Simulation summary

Ag2Al2STe3 [P1], P1 order with 42% unlike pairs by DFT-LDA → electron effective mass 0.12 m_0
CoAu2In2 [P-3m1] by SCAN+rVV10 → electronic DOS in a window of about ±0.2 eV centered on the Fermi energy 0.496 states/eV per atom, DOS spin polarization near EF -57.61 %, largest single-site spin moment (m_max) 2.119 Bohr magnetons
Cu4Ag2Al9 [C2/m], uniaxially strained by -0.75% along [010] by EAM (force field) → strain-induced change in total energy 0.305 meV atom⁻¹, uniaxial tensile stress (negative in compression) -0.853 GPa
Mg2HfGeO6 [R3], R3-ordered, unlike-pair fraction 23% by DFT (PBEsol) → enthalpy of formation -2.68 eV/atom
Sn2ZnCdTe4 [P3m1], (0001)-plane biaxial strain: +2% by rev-vdW-DF2 → average volume per atom 36.1 Å3/atom
Ba4Cu2Au [P1], ordered P1 structure by DFT (PBEsol) → enthalpy of formation -0.13 eV/atom
B2NP, sheet, constrained to the B2NAs lattice by SevenNet-0 (machine-learned potential) → lowest optical-branch frequency at the BZ center (negative for an imaginary mode) -174.5 cm-1
chromium monosilicide [P2_13], uniaxially strained by -4.5% along [110] by DFT-LDA → electronic DOS in a window of about ±0.2 eV centered on the Fermi energy 1.052 states/eV per atom